DFT results

Within r2SCAN ΔSCF on r2SCAN+rVV10 geometries, a surface Ti atom (bonded to 8 Si, and to Cl of the adsorbate; 0.1 Å above the adsorbate-free surface's top heavy atom; one of 2 alike) beside intact adsorbed MoOCl4 on clean (001) face of TiSi2 in the C54 structure (adsorbed at an areal density of 0.64/nm²) (remark: its lab check passed, but had no case like this; the thin slab distorts; the surface is metastable, as it has a lower form; partly dissociated, with a bond stretched by over 18%; its calibration, in a metal, may not carry over; at best metastable, as a reacted form is lower; may include a change of magnetic state) is found to have a Ti 2p3/2 BE (vs. EF, one-point calibration to experiment) of 453.74 eV. Within PBEsol on r2SCAN geometries, Ge on Ta's site in amorphous Ni50Ta50 (mean over sites) (remark: not checked against measurements; a learned potential made the glass; only 2 sites gave a value) is found to have a substitutional energy with respect to bulk germanium and bulk tantalum of -0.72 eV. Within DFT-HSE06, near-interfacial O_i defect in an a-HfO2/a-InGa3Zn2O8 stack (a-HfO2 side, 4.1 Å from interface 2, nearest neighbors 2 Hf and 1 O (q = 0), 5 Hf (q = -2)) (remark: one site in one model; a metastable level; not converged with the cell's size; its depth differs with its charge; this method missed its lab check) is found to have a thermodynamic transition level ε(-1/-2) relative to the valence band maximum of amorphous InGa3Zn2O8 of 1.43 eV, a thermodynamic transition level (-1/-2), energy below the conduction band minimum of amorphous InGa3Zn2O8 of 1.43 eV, a thermodynamic transition level ε(-1/-2) relative to the valence band maximum of amorphous HfO2 of 1.34 eV and a thermodynamic transition level (-1/-2), energy below the conduction band minimum of amorphous HfO2 of 4.22 eV. Within DFT-r2SCAN, an In atom (neighbours O at 2.10, 2.12, 2.23, 2.24 and 2.26 Å; nearest metal Ga at 3.11 Å; 1.98 Å from the defect) at an O vacancy with one H 3.6 Å away (charge 0; as H on metal; the missing O was bonded to 1 In, 1 Ga and 2 Zn; the metals nearest to the vacant site are In at 2.0 Å, In at 2.0 Å, Zn at 2.1 Å, Ga at 2.6 Å and Zn at 3.3 Å) in amorphous In-Ga-Zn oxide (In:Ga:Zn = 1:1:2) (remark: a learned potential made the glass; it may ionize in a larger cell; this form is never the stable one in HSE06) is found to have a s-like net spin within the atom's PAW radius of 0.044 electrons, a np↑ − np↓ within the atomic PAW sphere of 0.029 electrons and a spin-up minus spin-down d occupation in the atom's PAW sphere of 0.009 electrons. The band of the antisymmetric C-H stretch of CH3 bonded to Si (6 modes per cell) at the reacting site after the step O-H* + SiMe3(NMe2) → O-SiMe3* + HNMe2 on AlN(10-10) with 1 ML OH atop surface Al and 1 ML H atop surface N (one per site) (simulation cell of 0.9 nm²) was studied in DFT-PBEsol (remark: the product may have lower forms), where its intensity-weighted mean harmonic frequency equals 3029 cm-1. Within r2SCAN molecular dynamics, the recoil ejection of H from the surface of Ge(111), with one H on each top Ge atom (kick along the outward normal to the H atom, which has 1 H-Ge bond to the surface and is outermost, 1.25 nm² cell at 0 K, one trajectory after a recoil of 3.255 eV) is found to have a change in potential energy ΔU at t = 2.29 fs of 1.06 eV, a change in potential energy ΔU at t = 5.38 fs of 2.31 eV, a change in potential energy ΔU at t = 10.11 fs of 2.82 eV and a change in potential energy ΔU at t = 15.75 fs of 3.01 eV. Within DD-r2SCAN, Ti on Zr's site next to a vacancy of O in monoclinic ZrO2 (P21/c) (in its lowest form at each charge) (remark: not checked against measurements) is found to have an E(+1/0) - E_VBM of 4.53 eV, a linear pressure coefficient of ε(+1/0) − E_VBM of 1 meV/GPa and a pressure coefficient of EC − ε(+1/0) of 1 meV/GPa. the dissociation step *Si(CH3)3 → *Si(CH3)2 + *CH3 on the (0001) facet of Co was studied in rev-vdW-DF2 (remark: not checked against measurements), where its reaction energy relative to isolated adsorbed species, without coadsorbate interactions equals -0.15 eV. An In atom (bonded to 5 O; 2.01 Å from the defect) at an O vacancy with one H 4.0 Å away (charge -1; as H on metal; the missing O was bonded to 4 In; the metals nearest to the vacant site are In at 1.7 Å, In at 1.9 Å, In at 2.0 Å, Zn at 3.7 Å and Ga at 3.8 Å) in amorphous In-Ga-Zn oxide (In:Ga:Zn = 4:1:1) was studied in HSE06 on r2SCAN geometries (remark: such values missed their lab check, which had only other elements; a learned potential made the glass; metals trap two of the electrons, and in HSE06 such forms are almost never as stable as charge +1), where its C_Q (e²qQ/h) of ¹¹⁵In equals 175 MHz. Within DD-PBE0 on HSE06 geometries, the B_Si–B_Si complex in hafnon (hafnium(IV) silicate) (spin-1/2 center with charge -1 and roughly C1 symmetry) (remark: this charge is never the stable one) is found to have a total spin population on the B atoms of -0.01 electrons, a total spin population on the Hf atoms of -0.02 electrons, a total spin population on the O atoms of 1.03 electrons and a total spin population on the Si atoms of 0.00 electrons. Within DD-r2SCAN, C on O's site next to F on O's site in alpha-quartz SiO2 (P3221) (net spin 1 μB at charge +2 and 0 μB at charge +1, in a metastable form at charge +1) (remark: one charge is never the lowest (negative U); a lower electronic state was found; the pair isn't bound at some charges) is found to have a configuration-coordinate difference ΔQ between the q = +2 and q = +1 equilibrium geometries of 9.14 amu^½ Å and a largest atom displacement on changing charge state, +2/+1 of 1.09 angstrom. neutral hydrolysis in water of the Si–C linkage in Si(OH)3–CH2F (cluster model of a low-k film as made or after plasma exposure) (+3 explicit H2O, pure H2O, associative) was studied in PBE0-D3(BJ)/SMD//B3LYP-D4 (remark: this method missed its lab check), where its Gibbs energy of activation at 25 °C taken as the largest increase from the reactants or any preceding minimum equals 175.5 kJ/mol and its log10 of the reaction rate per bond in 1/s from the Eyring equation for pure water at 25 °C equals -18.0.